Computed values

compound & system & functional & remark & result \\
\hline
β-Si₃N₄ & N vacancy, orientation-averaged, defect conc. 1E20/cm3, N site (Wyckoff 6h), net charge +1, excl. carrier scattering of phonons & r²SCAN + T-matrix and Boltzmann transport & this method missed its lab check on dopants that give free carriers; the defect's scattering is probably a little low; this method makes the pure crystal's conductivity far too high; a lower structure may have been missed; this charge state may not be the stable one & lattice thermal conductivity at 300 K with a boundary scattering length of 20 nm 18.3 W/m-K; lattice thermal conductivity at 300 K with a boundary scattering length of 100 nm 34.4 W/m-K; lattice thermal conductivity at 300 K with a boundary scattering length of 1000 nm 56.7 W/m-K \\
amorphous HfO2 with 6.7 OH per nm² & reaction O-H* + Hf(NEtMe)4 → O-Hf(NEtMe)3* + HNEtMe (Hf(NEtMe)4 = tetrakis(ethylmethylamido)hafnium) at a full inhibitor layer of butanethiol (bound by BuSH + OH* → C4H9S* + H2O; 3.3 per nm²), less one molecule per cell,, 1.19 nm² cell & r²SCAN+rVV10 & one patch of a glass that a learned potential made & interatomic distance between the reacting hydrogen and nitrogen atoms at the transition state 1.47 Å; interatomic distance between the reacting hafnium and oxygen atoms at the transition state 2.38 Å; interatomic distance between the reacting oxygen and hydrogen atoms at the transition state 1.09 Å; interatomic distance between the reacting hafnium and nitrogen atoms at the transition state 2.17 Å \\
Ga in place of one Ni atom 1.7 Å below the Ni/Si-terminated NiSi(111) surface & axes b < a < c & BEEF-vdW on rescaled rev-vdW-DF2 geometries & the same calculation in rev-vdW-DF2 missed its lab check on pure metals; metastable, as the impurity lies lower away from the site & reaction energy for substituting Ga for Ni, consuming GaH₃(g) and releasing 3/2 H₂(g) and ferromagnetic Ni(s) 0.47 eV; segregation energy ΔE_seg referenced to a like site 4.0 Å beneath the surface (negative values favour this site) -0.47 eV \\
the reaction CH3O* → CH3* + O* on Mo(321) & - & r²SCAN+rVV10//rev-vdW-DF2 & the same calculation in rev-vdW-DF2 missed its lab check & activation energy from the adsorbed reactant 1.45 eV \\
bare Ir(111) surface & reaction SiH2Cl* → SiH2* + Cl* (further dissociation; following SiH2Cl2 → SiH2Cl* + Cl*; the grafted Si is bonded to two Ir of the surface), in-plane supercell area 1.02 nm² & transition-state theory on RPBE//r²SCAN+rVV10 & not checked against measurements; a ligand had already left the adsorbed group, unlike in the equation; the starting fragment isn't quite the equation's & log k (base 10, s⁻¹), 100 °C 9.2; log k (base 10, s⁻¹), 200 °C 9.9; log k (base 10, s⁻¹), 300 °C 10.3; log k (base 10, s⁻¹), 400 °C 10.6 \\
the gas-phase reaction Ti(CH2tBu)Cl3 → TiCl3 + CH2tBu & - & ωB97M(2)//PBE0-D3(BJ) & - & bond-breaking enthalpy at 298 K 217.5 kJ mol⁻¹ \\
fluorinated α-phase Al₂O₃(0001) with 10.2 F per square nanometre & reaction Al* + pyridine(g) → Al(py)* (py = pyridine) at a top Al atom (originally bonded to 3 F and 3 O), on a reconstructed surface, cell area 1.37 nm² & r²SCAN+rVV10 & not checked against measurements; a state may be metastable; the starting site has a lower form; the surface has many rebuilt forms, and lower ones may exist & ΔE_uptake of the ligand -2.48 eV \\
Ga/Gd co-substituted wurtzite AlN with cation-site fractions of 8.33% Ga and 8.33% Gd & fully relaxed, single Al₄₀Ga₄Gd₄N₄₈ SQS & LDA & - & low-frequency dielectric constant for E ⊥ c, clamped cell 9.11; clamped static relative permittivity along the c axis 10.65 \\